Calculated properties

alpha-Ta, Co_Ta center, 1/32 substitution; MACE-MPA-0 (machine-learned potential); substitution energy E_sub -0.07 eV
D022 TiAl3 in I4/mmm, Ru substituting for Al (site 2 of 2), 1 in 27; DFT (PBEsol); substitution energy E_sub 0.40 eV
Ag1 Pd3 Ti2 in P4mm, Pt_Ag center, 1/4 substitution; rSCAN (remark: doubtful: it includes the strain energy of another functional's geometry); substitution energy E_sub -1.54 eV
Os2B3 in P63/mmc, Ag substituting for Os, 1 in 16; r2SCAN meta-GGA (remark: doubtful); substitution energy E_sub 4.09 eV
Nb1 Si2 in P3112, Zr_Nb center, 1/9 substitution; r2SCAN+SOC (remark: doubtful: it includes the strain energy of another functional's geometry); substitution energy E_sub 0.13 eV
Ge6 Ni7 Ti4 in Im-3m, Zn_Ni center (6-fold site), 1/14 substitution; SevenNet-0 (machine-learned potential); substitution energy E_sub 1.11 eV
In1 N8 Sc3 Y4 in Imm2, Hf_Y center (site 4 of 4), 1/8 substitution; r2SCAN+SOC (remark: doubtful); substitution energy E_sub -0.44 eV
Al2 Ti5 Zn1 in C2/m, Sn_Al center, 1/8 substitution; DFT-LDA (remark: doubtful: it includes the strain energy of another functional's geometry); substitution energy E_sub 0.30 eV